Within r2SCAN, rock-salt zirconium monosulfide (space group Fm3̄m) (NSP calculation) is found to have an enthalpy of formation of -1.56 eV per atom.
trigonal In₃La₉O₂ (space group P3̄m1) was studied in r2SCAN, where its bulk modulus equals 51 GPa.
A (001) slab of tetragonal SnAg₃Te₄ (space group I4̄2m) was studied in r2SCAN, where its workfunction equals 5.47 eV.
BaNb2V2O11 (space group R-3m) was studied in r2SCAN, where its enthalpy of formation equals -2.89 eV per atom.